First-principles data

| Crystal | Case | Theory | Remark | Result |
|---|---|---|---|---|
| low-cristobalite SiO2 (101) facet terminated by single silanols at 4.9/nm² | O atom (in C4H10AlO; bonded to C and Al; accepting an H bond from O) of the adsorbed product of the step O-H* + AlMe2(OiPr) → O-AlMe(OiPr)* + CH4, adsorption density 0.61 nm⁻² | r²SCAN+rVV10 | the product may have lower forms | O-C bond distance 1.43 Å; O-Al bond distance 1.74 Å; H···A hydrogen-bond length (accepted from O) 1.59 Å; height h above the top non-H atom of the adsorbate-free slab 1.2 Å |
| hydroxylated monoclinic HfO2(-111), with 2.3 terminal OH and 2.3 bridging OH per nm² | O atom (bonded to C, and to Hf of the surface) of intact adsorbed benzaldehyde, coverage 0.76 per nm² | r²SCAN+rVV10 | - | O-C bond distance 1.23 Å; length of the O-Hf bond to the substrate 2.28 Å; height h above the top non-H atom of the adsorbate-free slab 0.6 Å |
| bare Ru(0001) surface | O atom (in CO; bonded to C) of the adsorbed product of the step Ru(dmbd)(CO)3 → Ru(dmbd)(CO)2* + CO* (dmbd = 2,3-dimethylbutadiene), adsorption density 0.99 nm⁻² | r²SCAN+rVV10 | the product may have lower forms | O-C bond distance 1.20 Å; height h above the top non-H atom of the adsorbate-free slab 2.6 Å |
| bare alpha-Al2O3 (0001) | O atom (bonded to C, and to Al of the surface; one of 2 alike) of intact adsorbed CoCp(CO)2, adsorption density 0.73 nm⁻² | r²SCAN+rVV10 | - | O-C bond distance 1.17 Å; length of the O-Al bond to the substrate 2.01 Å; height h above the top non-H atom of the adsorbate-free slab 2.2 Å |
| Si(100)-p(2×2) (clean, buckled dimers) | O atom (bonded to C, and to Si of the surface) of intact adsorbed hexafluoroacetylacetone (enol), adsorption density 0.85 nm⁻² | r²SCAN+rVV10 | - | O-C bond distance 1.35 Å; length of the O-Si bond to the substrate 1.70 Å; height h above the top non-H atom of the adsorbate-free slab 1.3 Å |